Computed values

We ran r2SCAN+rVV10 on the etch step (*Si)(*SiH)2Si(OH) + OH(g) → Si-O-Si, with the radical bridging the two atoms whose bond has parted (OH• breaking the Si-Si chain bond) on H-terminated Si(110) with one H per top-layer Si atom (surface area of 1.25 nm² per cell) and found that its zero-point correction to the reaction energy (from the separated reactants to the product) is 0.15 eV.

We ran r2SCAN+rVV10 on the etch step (*AsCl)(*Cl)GaCl2 → the surface without it + GaCl3(g) (GaCl3 leaving; once the site has reacted with 3 Cl2) on clean GaAs(110) surface (simulation cell of 1.35 nm²) and found that its zero-point correction to the reaction energy (to the separated products) is -0.03 eV.

When the reaction Nb-O + HCl → Nb-Cl + H-O of one molecule with one Nb-O bond in amorphous Nb2O5 (at one 1.79 Å bond picked for a low transition state, with the attacked Nb bonded to 6 O, and the leaving O to 2 Nb at an angle of 144° to the bond) is calculated with r2SCAN+rVV10 (remark: a learned potential made the glass; other bonds change too; the molecule falls apart with no barrier; the attacked bond doesn't fully break), the zero-point correction to the reaction energy (from the free gas and the empty glass) is 0.15 eV.

We ran r2SCAN+rVV10 on the reaction 2 N (adatoms) → N2(g) (desorption of a group V dimer) at two adatoms in neighbouring hollows (bare N and bare N) on clean Al0.25Ga0.75N(0001) with N adatoms (not counting the cost of moving one adatom there from the 2×2 pattern, 1.04 nm² cell) (remark: one random arrangement of the alloy) and found that its zero-point correction to the reaction energy (to the separated products) is -0.09 eV.

We ran r2SCAN+rVV10 on the etch step ClF3(g) → ClF (on 1 N) + 2 F (each on 1 Ga) (ClF3 breaking its Cl-F bond) on clean GaN(10-10) surface (simulation cell of 0.99 nm²) (remark: the path was followed in a higher electronic state) and found that its zero-point correction to the reaction energy (from the separated reactants to the product) is -0.02 eV.

We ran r2SCAN+rVV10 on the reaction O-ZnEt* + H2O2 → O-Zn(OEt)* + H2O (oxidant's insertion; following O-H* + ZnEt2 → O-ZnEt* + C2H6; the grafted Zn is bonded to one O and one OH of the surface) on hydroxylated wurtzite ZnO(0001) surface with a bridging OH density of 5.6 nm⁻² (A = 1.08 nm² per surface cell) (remark: other bonds change too; the polar slab has an unscreened field) and found that its zero-point correction to the reaction energy (from the separated reactants to the separated products) is 0.04 eV.

When the reaction In-O + H2 → In-H + H-O of one molecule with one In-O bond in amorphous phase of In2O3 (attack at In 5-fold coordinated by O, leaving O 3-fold coordinated by In at 100° and 141° to the reacting bond, one 2.05 Å bond chosen for low product energy) is calculated with r2SCAN+rVV10 (remark: a learned potential made the glass; other bonds change too; reducing the cations instead may be far more favourable; the attacked bond doesn't fully break), the zero-point correction to the reaction energy (from the free gas and the empty glass) is 0.19 eV.

When the reaction O-MoCl4* + H2O2 → O-MoCl3(OOH)* + HCl (co-reactant's ligand exchange; following O-H* + MoCl5 → O-MoCl4* + HCl; the grafted Mo is bonded to one O of the surface) on hydroxylated α-cristobalite SiO2(101) with 4.9 single silanols per nm² (A = 1.63 nm² per surface cell) is calculated with r2SCAN+rVV10 (remark: other bonds change too), the zero-point correction to the reaction energy (from the separated reactants to the separated products) is -0.08 eV.

When the ligand transfer F* + Al(C2H5)3 → C2H5* + AlF(C2H5)2, which hands C2H5 to a top Al atom (originally bonded to 6 F) on α-AlF3(01-12) at its sixfold site (1.92 nm² cell) is calculated with r2SCAN+rVV10 (remark: the product has a lower form), the zero-point correction to the reaction energy (from the separated reactants to the separated products) is 0.02 eV.

We ran r2SCAN+rVV10 on the etch step H(g) → H (on the site's neighbour Si), with the surface's Ge-Si parted (the first reaction of H• near the Si-Si back bond of (*GeF)(*Si)2SiF) on F-terminated Si0.5Ge0.5(100)-(2×1) with one F per dimer atom (near the site: one Si that starts bonded to Si at 2.35, Ge at 2.40, Ge at 2.40 and Ge at 2.40 Å, 1.22 nm² cell) (remark: one random arrangement of the alloy) and found that its zero-point correction to the reaction energy (from the separated reactants to the product) is 0.18 eV.

We ran r2SCAN+rVV10 on the reaction Ta-N + HBr → Ta-Br + H-N of one molecule with one Ta-N bond in amorphous phase of Ta3N5 (attack on the Ta of an TaN6 unit at one 2.06 Å bond chosen for a low saddle point, leaving N shared by 3 Ta at 103° and 119° to that bond) (remark: a learned potential made the glass; other bonds change too; the molecule falls apart with no barrier; the attacked bond doesn't fully break) and found that its zero-point correction to the reaction energy (from the free gas and the empty glass) is 0.17 eV.

We ran r2SCAN+rVV10 on the reaction Zr-O + HBr → Zr-Br + H-O of one molecule with one Zr-O bond in amorphous phase of Zr2Al2O7 (at one representative 2.11 Å Zr–O bond, attacked Zr coordinated by 7 O, leaving O by 1 Al and 2 Zr at 107° and 115° to that bond) (remark: a learned potential made the glass; other bonds change too; the molecule falls apart with no barrier; the attacked bond doesn't fully break) and found that its zero-point correction to the reaction energy (from the free gas and the empty glass) is 0.12 eV.